Calculated properties

Nd3TaO7 (space group C2221)
functional: DFT (r2SCAN)
electron polaron coupling constant α: 3.29
electron-polaron binding energy E$_{b}$: 236 meV
polaronic hole mass: 6.8 m0

rhombohedral Ta$_{3}$Sb(PO$_{4}$)$_{6}$ (space group R3)
functional: DFT (r2SCAN)
electron polaron coupling constant α: 6.67

Ba3La2(CO3)5F2 (space group C2/m)
functional: DFT (r2SCAN)
electron polaron coupling constant α: 17.1

orthorhombic CaP$_{6}$N$_{12}$H$_{4}$ (space group Cmce)
functional: DFT (r2SCAN)
electron polaron coupling constant α: 1.73
electron-polaron binding energy E$_{b}$: 153 meV
m*$_{pol}$ (electron): 1.2 m0
Fröhlich α (holes): 2.79
hole polaron binding energy: 251 meV
polaronic hole mass: 5.0 m0

PdSeO4 (space group C2/c)
functional: DFT (r2SCAN)
electron polaron coupling constant α: 2.19
electron-polaron binding energy E$_{b}$: 150 meV
m*$_{pol}$ (electron): 6.7 m0

NdMoBO6 (space group P21/c)
functional: DFT (r2SCAN)
electron polaron coupling constant α: 8.08

MgTe6O13 (space group R-3)
functional: DFT (r2SCAN)
electron polaron coupling constant α: 5.90

monoclinic B$_{2}$S$_{3}$ (boron trisulfide) (space group P2$_{1}$/c)
functional: r2SCAN+rVV10 and r2SCAN
electron polaron coupling constant α: 0.402
electron-polaron binding energy E$_{b}$: 36 meV
m*$_{pol}$ (electron): 1.2 m0